First-principles data

| Crystal | Space group | Case | Functional | Remark | Total spin magnetic moment of the cell [μ_B] |
|---|---|---|---|---|---|
| MgCu2P2O8 | C2 | neutral O vacancy (site 2 of 4), 52-atom cell | r2SCAN | doubtful: two programs disagree under PBEsol | 8 |